Simulation summary

| Compound | Symmetry | System | Theory | on-state current of the ring oscillator's n-channel transistor [μA/μm] | Ring-oscillator PMOS drive current [μA/μm] |
|---|---|---|---|---|---|
| Pb$_{2}$Se$_{5}$ | C2 | level: amset-hse06, length: 12, thickness: 3, oxide: 0.7, gates: 2, supply: 0.6, off: -8 | DEVSIM on a coarser mesh, from AMSET on HSE06's bands | 537 | 628 |
| PbSe4 | P21 | - | DEVSIM on a coarser mesh, from AMSET on HSE06's bands | 665 | 608 |